Simulation summary

In at the fcc Cu Σ7 (321)[-111] symmetric tilt GB (one solute atom per 0.96 nm²) was studied in RPBE (remark: the same calculation in r2SCAN missed its lab check), where its min E$_{seg}$ vs. substitutional solute in bulk Cu (E$_{seg}$ < 0: segregation favored) equals -0.66 eV.